Computed values

When an isolated neutral Mg–Sr atom pair (lowest potential curve found, separated-atom asymptote set to zero) is calculated with scalar-relativistic ωB97M-V (remark: not checked against measurements), the V(r = 1.1 Å) is 70.98 eV, the V(r = 1.2 Å) is 50.92 eV, the V(r = 1.3 Å) is 36.40 eV, the V(r = 1.4 Å) is 26.26 eV, the V(r = 1.5 Å) is 19.28 eV and the V(r = 1.6 Å) is 14.48 eV.
When the solution-phase reaction CH₃C(O)OOH + GeH(GeH₃)₃ → CH₃COOH + GeH(GeH₃)₂(OGeH₃) (solvent: water) (undissociated species, c = 1 mol/L, pure H2O as implicit solvent only) is calculated with ωB97M-V/SMD//B3LYP-D4 (remark: checked against only a few measurements), the Gibbs free energy of reaction at 25 °C is -338.7 kJ mol⁻¹ and the change in electronic energy on reaction is -343.2 kJ mol⁻¹.